Simulation summary

Calculations on monoclinic SrTaO2 (C2/m) (keeping the CaTaO2 lattice) with r²SCAN+rVV10 yield a DOS within ~0.2 eV of E_F of 0.354 states/eV per atom. Calculations on tetragonal HfPd2In (P4/mmm) (+0.75% axial strain in the [100] direction) with PBEsol yield a cell volume per atom of 17.7 A^3/atom. Calculations on rhombohedral ordered Cd0.75Zn0.25Se (R3m) with HSE06 yield a theoretical minimum vertical band gap of 1.552 eV, a directionally averaged hole effective mass (harmonic mean) of 0.284 m_e, a modulus of rigidity (Hill average) of 18.33 GPa, a Young's modulus (Voigt–Reuss–Hill average) of 49.24 GPa, a single-crystal elastic constant C11 of 79.83 GPa and a single-crystal elastic constant C12 of 38.75 GPa. With MACE-MPA-0 (machine-learned potential), we obtain for LaScAl2O6 (P-3m1) a single-crystal elastic constant C44 of 121.3 GPa, a Poisson's ratio ν_H in the Hill approximation of 0.319, a polycrystalline longitudinal sound velocity of 7.183 km s⁻¹, an aggregate shear-wave velocity V_S of 3.706 km s⁻¹ and a θ_D from the mean sound velocity of 539.5 K. Calculations on a nanosheet of ordered SnSe0.5Te0.5 with evGW0@r²SCAN yield a theoretical bandgap of 1.71 eV. Calculations on orthorhombic CoNiZnO4 (Imma) with HSE06 yield a magnetization M of 0.14 μB per atom. Calculations on rhombohedral Sc3Ag3ReSe8 (R-3m) with r²SCAN yield a cell volume per atom of 23.0 A^3/atom. With HSE06, we obtain for monoclinic Ru4Ag2CuNi5 (Cm) (ordered, space group Cm, 44% unlike pairs) (remark: doubtful: the run may have ended in a false, metastable or unconverged electronic or spin state) a DOS within ~0.4 eV of E_F of 0.354 states/eV per atom and a spin polarisation near the Fermi level of -38.29 %. Calculations on cubic BeTiIrAl (F-43m) with HSE06 yield a crystallographic density D_x of 8.723 g cm⁻³, a mean nearest-neighbour distance of 2.575 Å, a lattice parameter a of 5.946 Å and a mean Be-site bond distance (CN = 8) of 2.575 Å. Calculations on monoclinic ZrPd2NiSi4 (Pm) ((100)-plane biaxial strain: +1.5%) with r²SCAN yield a lattice parameter a of 5.548 Å, a unit-cell parameter b of 3.762 Å, a cell parameter along the c axis of 5.891 Å, a crystallographic density D_x of 6.558 g cm⁻³, a mean nearest-neighbour distance of 2.410 Å and a shortest Zr–X distance (X in the first shell) of 2.681 Å. With r²SCAN, we obtain for trigonal Mg2CdZnO4 (P3m1) ((0001) plane strained biaxially by +2.4%, remaining dimensions unchanged) (remark: without LO-TO splitting) a maximum zone-center phonon frequency (no LO-TO splitting) of 593 cm⁻¹. Calculations on Ca3SO6 (R-3) with r²SCAN yield a theoretical minimum vertical band gap of 4.649 eV. Calculations on tetragonal ordered GaP0.75As0.25 (I-42m) with PBEsol yield a cell volume per atom of 20.7 A^3/atom. Calculations on tetragonal ZrPb (I4_1/amd) with PET-OMat-S (machine-learned potential) yield a cell volume per atom of 24.3 A^3/atom. Calculations on tetragonal Ca2MnO4 (I4/mmm) with r²SCAN+rVV10 (remark: not the ground state; doubtful: it includes the strain energy of another functional's geometry) yield an E_form of -2.88 eV atom⁻¹. Calculations on tetragonal Nb8Ru (I4/mmm) (-1% axial strain in the [100] direction) with PBEsol yield a DOS within ~0.2 eV of E_F of 0.912 states/eV per atom, an E_strain of 1.137 meV/atom and a uniaxial normal stress (compression negative) of -2.224 GPa.